compound  symmetry  theory  shear modulus of elasticity [GPa]  modulus of elasticity in tension [GPa]
B2CNi2Sc  I4/mmm, No. 139  r2SCAN  77  206
O2Rb2Sn  P212121, No. 19  r2SCAN  14  35
CrO7P2  P21/c, No. 14  r²SCAN+U  46  116
BiInS2  R-3m, No. 166  r²SCAN+rVV10  23  58
double perovskite Ba2NiO6W  -  r²SCAN+U  77  196
GaTi2W  Fm-3m, No. 225  r2SCAN  66  175
Al2Si2Sr  P-3m1, No. 164  r2SCAN  45  109
MoO4Tm  C2/c, No. 15  r2SCAN  78  205
AsBaFZn  P4/nmm, No. 129  r2SCAN  31  79
CdS2Zn  P-4m2, No. 115  r²SCAN+rVV10  23  63
Cl2PdTe  P-1, No. 2  r²SCAN+rVV10  13  34
CuS4TiV  Pmma, No. 51  r2SCAN  40  107